Computed values

formula  system  method  remark  molecular adsorption energy (negative if bound) [eV]
non-crystalline HfO2 with 6.7 surface OH groups per square nanometer  Si3H8 adsorbed, 1.19 nm² cell  optB88-vdW//r2SCAN+rVV10  not checked against measurements; one patch of a glass that a learned potential made  -0.88